compound	space group	case	method	remark	result
(110) Ca₃Ge₂Sr surface	Pmc2₁	film thickness 8.5 Å	WC	-	electron affinity 1.2 eV
Pb₇Se₂Te₅	P1̄	neutral Te-site vacancy (site 1 of 3), 28-atom supercell	LDA	-	calculated gap between filled and empty levels 0.105 eV
BaNiPdZn	R3m	Ca substitutional on Ba, substitution level 1/8	HSE	-	density of states within about 0.4 eV of the Fermi level 0.359 states/eV per atom
Ge₂Na₂Se₆Zn	Fmmm	P substitutional on Se (2-fold site), substitution level 1/24	MACE-MPA-0 (machine-learned potential)	-	substitution energy 1.2 eV
K5CuSb2	R-3m	(10-10) surface, 8.5 Å film	PET-OMat-S (machine-learned potential)	-	surface energy 0.3 J/m²
(112̄0) Ag₂As₂CaSr surface	P3̄m1	film thickness 6.7 Å	r²SCAN	-	electron affinity 3.9 eV
AgF2	I4/mcm	(101) surface, 11.1 Å film	r²SCAN	doubtful: the cells may differ in a second way, such as a distortion that only some of them made, so their differences needn't come from the stated change	surface energy 0.5 J/m²
CaMg₂MnSe₄	Fmmm	P substitutional on Se (next to 1 Ca, 4 Mg and 1 Mn), substitution level 1/16	GGA-PBEsol	-	net spin moment of the cell 1 μB; largest spin moment on one atom 4.224 μB
Ag₄Al₃	Fmmm	-	mBEEF	-	density of states within about 0.4 eV of the Fermi level 0.251 states/eV per atom
WC-type niobium nitride	P6̄m2	-	vdW-DF2	-	density of states within about 0.4 eV of the Fermi level 0.162 states/eV per atom
(110) Ir₂ZnZr surface	Fm3̄m	film thickness 4.4 Å	HSE	-	density of states within about 0.2 eV of the Fermi level 0.454 states/eV per atom
Ga₅MnZr	P4/mmm	neutral Ga-site vacancy (12-fold site), 28-atom supercell, elemental reference states	HSE	doubtful: it includes the strain energy of another functional's geometry	defect formation energy 0.5 eV
EuIn₄	C2/m	-	HSE	-	net moment 1.4 μB per atom
(100) Au₂In₇Sr₃ surface	C2/m	film thickness 15.0 Å	BEEF-vdW	-	work function 3.6 eV
Hg₂S₆TeZn₅	R3m	F substitutional on S (site 2 of 6), substitution level 1/18	r²SCAN	doubtful: the result may have an error that comes from the set-up or the analysis	mean distance from the doped site to its 4 nearest neighbours 2.756 Å
1T-TiS2	P-3m1	V substituting for Ti, 1 in 9	r2SCAN+D3(BJ)-ATM	-	net spin moment of the cell 1.002 μB; largest spin moment on one atom 0.983 μB
potassium tantalate	C2/c	neutral Ta-site vacancy (4-fold site), 40-atom supercell, elemental reference states	r2SCAN+rVV10	-	defect formation energy 12.3 eV
(100) AgAlCd₂S₄ surface	I4̄2m	film thickness 14.3 Å	HSE03	-	electron affinity 4.9 eV
Al₄S₃Te₃	Cm	-	OFR2	doubtful: it includes the strain energy of another functional's geometry	energy of mixing from Al2S3 and Al2Te3 in the I41md structure -23.68 meV/atom
TaW₇	P4̄m2	Nb substitutional on Ta, substitution level 1/4	r²SCAN	-	lattice constant a 5.079 Å; lattice constant c 5.075 Å; mean distance from the doped site to its 14 nearest neighbours 2.951 Å; change in volume per atom 0.003 %
Hf6Co4Si3Ge3	Amm2	-	SevenNet-0 (machine-learned potential)	-	shear modulus (Hill average) 44.30 GPa; Young's modulus (Hill average) 122.0 GPa; highest zone-centre vibration of the computed cell 380.2 cm⁻¹; energy of mixing from Hf3Co2Si3 and Hf3Co2Ge3 in the Cmcm structure -6.280 meV/atom; Poisson's ratio (Hill average) 0.377; longitudinal speed of sound in a polycrystal 4.583 km/s
(100) AgCuF₃ surface	Pnma	film thickness 5.5 Å	HISS	doubtful	ionization potential 8.0 eV
HfS₆SnTi	-	sheet	GGA-PBEsol	-	lattice constant a 6.154 Å; height between the outermost atoms 2.889 Å
magnesium orthotitanate	Pbam	Nb substitutional on Ti, substitution level 1/4	r2SCAN+D3(BJ)	-	largest spin moment on one atom 0.336 μB